DFT results

Formula	Space group	System	Method	Remark	Common logarithm of the equilibrium F-to-host atom ratio in solid solution at 100 °C	Common logarithm of the equilibrium F-to-host atom ratio in solid solution at 400 °C	Common logarithm of the equilibrium F-to-host atom ratio in solid solution at 800 °C
hexagonal HfB$_2$	No. 191	point defect $\mathrm{F_{i}}$, p(HF) = p(H$_2$) = 1 bar, assuming no compound formation	PBEsol on rescaled r²SCAN geometries	not checked against measurements	-87.2	-50.7	-33.7